DFT-HSE06 run on AlN, nearest-neighbor Ti_Al–Y_Al pair, charge -1, spin 1, about Cs symmetry, nucleus: N with 2 Al at 1.81 Å, 1 Y at 2.12 Å and 1 Ti at 2.18 Å, 2.18 Å from the atom with the most spin finished: isotropic ¹⁴N hyperfine coupling a = -2.90 MHz, axial ¹⁴N hyperfine coupling b (A∥ = a + 2b) = -0.52 MHz, quadrupole coupling eQVzz/h of ¹⁴N = -1.29 MHz, field-gradient asymmetry η = 0.27, net spin on the atom (in its Voronoi cell) = 0.054 electrons, net s spin on the atom (in its PAW sphere) = -0.002 electrons